First-principles data

DFT (r2SCAN) gives the gold lead phosphide AuPb4P2 (space group C2/m, #12) a mean distance from the Pb site to its first shell of neighbours of 2.896 Å.

MS0 predicts that In5N2Sb3 (space group Imm2) has a density of states within about 0.2 eV of the Fermi level of 0.270 states/eV per atom.

QSGW predicts that Al2SeSCl2 (space group Pm, #6) (+2.4% uniaxial strain parallel to [010]) has a calculated smallest direct gap of 6.169 eV and a median energy of the optical transitions of 10.40 eV.

PET-OMat-S+D3(BJ) (machine-learned potential) gives the potassium manganese fluoride KMnF3 (space group I4/mcm, #140) (-1.5% uniaxial strain parallel to [001]) (remark: not the ground state) an energy relative to the unstrained cell of 1.013 meV/atom and a uniaxial stress, positive in tension of -1.472 GPa.

hybrid DFT (HSE06) gives the sodium silver gold selenide Na2AgAuSe2 (space group P-6m2, #187) a density of states within about 0.2 eV of the Fermi level of 0.026 states/eV per atom, an elastic constant C11 of 76.82 GPa, an elastic constant C12 of 91.65 GPa, an elastic constant C13 of 13.65 GPa, an elastic constant C33 of 28.68 GPa and an elastic constant C44 of 7.88 GPa.

OFR2 gives Fe7Pt (space group Pmmm) (on the lattice of Fe7Ni) a net magnetic moment of 2.32 μB/atom.

PET-OMAD-S (machine-learned potential) gives the calcium indium cadmium chloride CaIn2CdCl6 (space group R3, #146) a lowest optical phonon at the zone centre (negative if imaginary) of 41.59 cm⁻¹.

WC gives Pb3ZnSe3Te (space group Pmm2, #25) (remark: doubtful: the gap is so narrow that the bands may be inverted) a hole mass (harmonic mean over directions) of 0.490 m_e.